an N vacancy with added H near the interface of SiO2 on the polar faces of GaN, 5.9 Å into the GaN from interface 2, the N face, (000-1), of GaN against SiO2 by HSE06 (remark: one site in one model; the passivant doesn't stay bonded at the defect; its depth differs with its charge; this method missed its lab check) => A_iso(69Ga) of the atom with the highest spin population, q = +3 162.2 MHz
interstitial H in the near-interface region of the Al2O3/In0.5Ga0.5As(110) system, 0.1 Å into the amorphous Al2O3 from interface 2, the lower (110) face of In0.5Ga0.5As against Al2O3, bonded to 1 As at charge +1, bonded to 1 As at charge -1 by HSE06 (remark: one site in one model; this method missed its lab check) => A_iso(69Ga) of the atom with the highest spin population, q = 0 3000.8 MHz
near-interfacial nitrogen vacancy in the Si3N4/GaN(1-100) system, 1.6 Å deep in GaN, measured from interface 2, 4-fold coordinated by Ga by HSE06 (remark: one site in one model; this method missed its lab check) => A_iso(69Ga) of the atom with the highest spin population, q = 0 1200.7 MHz